Calculated properties

Compound	Space group	Case	Theory	Remark	Result
RbAg3Sb2	C2/m	-	r²SCAN	-	average volume per atom 26.8 Å³ per atom
In4Sn3O12	P-1, no. 2	hydrogen in an interstitial position	a hydrogen-like model (on r²SCAN's band mass)	a hydrogen-like estimate	defect donor level below the conduction band edge 0.01 eV; deepest defect level measured from the nearest band edge 0.01 eV
Cs2LiTbCl6	Fm-3m, no. 225	-	r²SCAN+rVV10	-	average volume per atom 28.1 Å³ per atom
Sc2S	P4/nmm, no. 129	-	r²SCAN	-	average volume per atom 20.6 Å³ per atom
Y2Pt4AlSi3	P-4m2, no. 115	-	r²SCAN	-	average volume per atom 17.4 Å³ per atom
Li60Ta11NbO60	C2/m, no. 12	-	HSE	-	calculated energy band gap 5.17 eV
In2Ge2O7	Fd-3m	-	the study of doping limits (r²SCAN, against HSE06's band edges)	-	upper limit of the Fermi level under n-type doping, measured down from the CBM -0.88 eV; p-type dopability limit above the valence band edge 1.54 eV
CaTi3O7	Pnma, no. 62	(100) surface	r²SCAN	-	E_surf 0.55 J m⁻²
BaMgCdSe3	Cmcm, no. 63	-	r²SCAN+rVV10	-	average volume per atom 26.4 Å³ per atom
tristrontium diarsenate	R-3m, no. 166	(11-20) surface	r²SCAN	-	E_surf 0.78 J m⁻²
LiCo2Ge	Fm-3m	-	r²SCAN	-	net magnetization 0.00 μB/atom
CeNdS2	R-3m, no. 166	-	r²SCAN+rVV10	4f moments left out	largest atom-resolved magnetic moment 1.00 μ_B; saturation magnetic polarisation Js 0.00 T; magnitude of the spin polarization at the Fermi level 0.00 %
La2Sc2O5	Imma, no. 74	-	r²SCAN+rVV10	-	average volume per atom 14.4 Å³ per atom
Mg3AuCd2	Cmmm, no. 65	-	r²SCAN	-	E_f -0.28 eV per atom
manganese(II) metasilicate clinopyroxene	-	(110) surface	r²SCAN+U	-	ionisation energy 6.14 eV
AgRhTe4	P21/c, no. 14	-	r²SCAN+rVV10	-	net magnetization 0.00 μB/atom